DFT results

r2SCAN run on Bi2Cd3ZnNa2K2Sb2 (Cm, no. 8) finished: KNaCd2BiSb–KNaZn2BiSb mixing energy (P3m1 endmembers as reference) = 6.868 meV per atom